Calculated properties

compound	space group	case	method	remark	result
NbS2	P63mc	sheet, 1 layer	PBE+D3(BJ)	-	density of electronic states g(E) within roughly 0.2 eV on either side of the Fermi level 0.598 states/eV per atom
fcc Pd(111)	-	18.2 Å thick film	revPBE	-	density of electronic states g(E) within roughly 0.2 eV on either side of the Fermi level 2.264 states/eV per atom
Ga2CO(11-20)	R3m	4.9 Å thick film	WC	doubtful	density of electronic states g(E) within roughly 0.2 eV on either side of the Fermi level 0.129 states/eV per atom
Nb-W compound NbW3	Cmmm	(010) surface plane, 4.5 Å thick film	GGA-PBEsol	doubtful	density of electronic states g(E) within roughly 0.2 eV on either side of the Fermi level 1.062 states/eV per atom
tantalum tungsten molybdenum sulfide (TaWMoS6)	Cm	nanosheet, 1L	r²SCAN+rVV10	-	density of electronic states g(E) within roughly 0.2 eV on either side of the Fermi level 0.284 states/eV per atom
tantalum tungsten selenide (TaWSe4)	Cm	nanosheet, 2-layer stack	r²SCAN+rVV10	-	density of electronic states g(E) within roughly 0.2 eV on either side of the Fermi level 0.510 states/eV per atom
WGeSn(100)	C2/m	17.3 Å thick film	GGA-PBEsol	-	density of electronic states g(E) within roughly 0.2 eV on either side of the Fermi level 0.586 states/eV per atom
titanium iridium oxide (TiIrO4)	-	slab cut parallel to the (100) plane, thickness ≈ 10 Å, indexed as {110} in the underlying tetragonal cell	GGA-PBEsol	-	density of electronic states g(E) within roughly 0.2 eV on either side of the Fermi level 0.619 states/eV per atom
K2NiF4-type Sr2CrO4(001)	-	19.1 Å thick film	r2SCAN meta-GGA	-	density of electronic states g(E) within roughly 0.2 eV on either side of the Fermi level 0.460 states/eV per atom; near-EF spin polarization 100 %; largest local spin magnetic moment μ_spin 2.008 μB
manganese cadmium silicide (Mn2CdSi)	P4/mmm	-	DFT-LDA	-	density of electronic states g(E) within roughly 0.2 eV on either side of the Fermi level 0.648 states/eV per atom; avg. Fermi velocity vF 3.484 10⁵ m/s; near-EF spin polarization -41.12 %; largest local spin magnetic moment μ_spin 2.099 μB
nickel iridium germanide (NiIrGe)	P4/nmm	(001) surface plane, 6.1 Å thick film	GGA-PBEsol	-	density of electronic states g(E) within roughly 0.2 eV on either side of the Fermi level 1.124 states/eV per atom
silver tin telluride (Ag2SnTe3)	Imm2	-	DFT-LDA	-	density of electronic states g(E) within roughly 0.2 eV on either side of the Fermi level 0.158 states/eV per atom
AuAg	R-3m	(11-20) surface, 4.3 Å film	vdW-DF	-	density of electronic states g(E) within roughly 0.2 eV on either side of the Fermi level 0.296 states/eV per atom
Co-Pt-Al compound CoPtAl2	Pmc21	(010) surface plane, 20.6 Å thick film	DFT-LDA	-	density of electronic states g(E) within roughly 0.2 eV on either side of the Fermi level 0.674 states/eV per atom
YAuZn4	P6/mmm	(11-20) surface, 6.6 Å film	GGA-PBE	doubtful	density of electronic states g(E) within roughly 0.2 eV on either side of the Fermi level 0.622 states/eV per atom
CaF2-type CoSi2(111)	-	9.2 Å thick film	GGA-PBE	-	density of electronic states g(E) within roughly 0.2 eV on either side of the Fermi level 0.694 states/eV per atom